First-principles data

| compound | symmetry | case | experimental value | method | result |
|---|---|---|---|---|---|
| Nd2Zr3N3 | P42/m | no spin | - | DFT (r2SCAN) | density 7.16 g/cm³; density of states at the Fermi energy 0.573 per eV per atom |
| trigonal Zn₃O₂ | P3m1 | - | - | DFT (r2SCAN) | ΔHf -1.26 eV atom⁻¹ |
| trigonal Ti₂TcO₆ | P-31m | - | - | hybrid DFT (HSE06) | calculated direct band gap 2.64 eV |
| monoclinic Cr₂V₂O₂(BO₄)(PO₄) | C2 | - | - | r2SCANh | calculated direct band gap 2.43 eV; density 4.16 g/cm³; energy above the convex hull of competing phases 41 meV per atom |
| Mn7Al19 | P-3m1 | - | - | DFT (r2SCAN) | atomic volume 14.8 A^3/atom |
| Zn3FeO4 | Cm | - | - | r2SCAN+U | density 5.48 g/cm³; energy above the convex hull of competing phases 26 meV per atom |
| monoclinic Hg₂GeBi₄ | P2₁/m | - | - | r2SCAN+rVV10 | ΔHf 0.05 eV atom⁻¹ |
| orthorhombic Ge₂SiO₆ | Ibam | - | - | hybrid DFT (HSE06) | calculated bandgap 5.90 eV |
| rhombohedral Ge₅Te₃ | R3m | - | - | r2SCAN+rVV10 | density 6.02 g/cm³; energy above the convex hull of competing phases 94 meV per atom; cohesive energy (E_coh) 3.44 eV atom⁻¹; density of states at the Fermi energy 0.07 per eV per atom |
| hexagonal PtGa₂ | P-62m | - | - | DFT (r2SCAN) | net magnetization 0.00 Bohr magnetons per atom |
| SnMo6S8 | R-3 | - | - | derived from the RPA on formation and cohesion (on r2SCAN's orbitals) | ΔEf per S atom (RPA) -1.34 eV |
| tetragonal GaSe | P4₂/ncm | - | GaSe (phase not stated): formation enthalpy -35 kcal/mol (298 K, combustion calorimetry) | r2SCAN+rVV10 | ΔHf -0.53 eV atom⁻¹ |
| Si3O4N2H2 | I-42m | - | - | DFT (r2SCAN) | ΔHf -2.00 eV atom⁻¹ |
| LaFeZn2Ga4 | P-4m2 | double counting: fixed, bands: r2scan, kelvin: 600 | - | r2SCAN+DMFT at 600 K with a fixed double counting | relative DMFT spectral weight of the magnetic ions at the poorer gap edge (taken as 0 for no gap or a gap set by a wide band) 0.00 % |
| wolframite-type FeWO₄ | - | - | density 7.5 g/cm³ (ferberite, specific gravity) | r2SCAN+U | density 7.46 g/cm³; energy above the convex hull of competing phases -78 meV per atom |
| AuBe | P213 | - | - | DFT (r2SCAN) | density 13.29 g/cm³; energy above the convex hull of competing phases -10 meV per atom; cohesive energy (E_coh) 3.74 eV atom⁻¹; density of states at the Fermi energy 0.27 per eV per atom |
| tetragonal CaY₄Co₄RuC₅ | P4₂/m | - | - | DFT (r2SCAN) | ΔHf -0.28 eV atom⁻¹ |
| Mn5Si3B | P63/mcm | - | - | DFT (r2SCAN) | net magnetization 1.39 Bohr magnetons per atom |
| tetragonal Mn₂CoIr | P4/mmm | - | - | DFT (r2SCAN) | density 11.50 g/cm³; energy above the convex hull of competing phases 26 meV per atom; cohesive energy (E_coh) 4.88 eV atom⁻¹; density of states at the Fermi energy 0.43 per eV per atom |
| hexagonal Cu₃MnScHfO₆ | P6₃22 | - | - | r2SCAN+U | largest altermagnetic splitting between spin-up and spin-down bands 0.05 eV; average altermagnetic (AM) splitting of opposite-spin bands 0.007 eV; energy by which the lowest altermagnetic ordering is favored over its best non-AM competitor 0.1 meV per magnetic atom |
| tetragonal Li₃Cd₈VS₁₂ | P-4 | - | - | DFT (r2SCAN) | atomic volume 23.8 A^3/atom |
| triclinic Rh₄SbTe₃ | P1 | - | - | DFT (r2SCAN) | density 9.38 g/cm³; energy above the convex hull of competing phases 20 meV per atom; cohesive energy (E_coh) 4.30 eV atom⁻¹; density of states at the Fermi energy 0.40 per eV per atom |
| monoclinic La₂AgO₄ | P2₁/c | - | - | DFT (r2SCAN) | density 6.87 g/cm³; energy above the convex hull of competing phases 200 meV per atom; cohesive energy (E_coh) 5.68 eV atom⁻¹ |
| monoclinic Ni₂TiSiO₆ | Pm | - | - | r2SCAN+U | energy above the convex hull of competing phases 28 meV per atom |